Calculated properties

compound & space group & functional & remark & hole mass (harmonic mean over directions) [m_e] \\
\hline
Ag2GeMoN4 & I-4 & DFT-PBEsol & doubtful: the gap is so narrow that the bands may be inverted & 1.048 \\
Ca2SiF8 & C2/m & DFT-PBEsol & doubtful & 3.230 \\
CsRb2Au3P2 & R-3m & DFT-r2SCAN & - & 0.666 \\
BaB2ZrS3O3 & P1 & DFT-HSE06 & doubtful & 2.778 \\